crystal; case; theory; remark; segregation energy from the film's middle (negative if favorable) [eV per Sr]
a free-standing (001) film of 6 cation layers cut from polar orthorhombic (Pca21) Hf0.5Zr0.5O2; polar axis c, Hf and Zr in alternate planes, 1×2 cell, with 2 × (OH⁻ added on the positive face and H⁺ added on the negative face), doped with 1 Sr for Hf and 1 O vacancy per 53 Å² cell, dopants in the outermost cation layer at the polarization's negative face; PBEsol on r2SCAN+rVV10 geometries; "the same calculation in r2SCAN+rVV10 missed its lab check; the doped film is only metastable with the dopants in the middle"; -1.429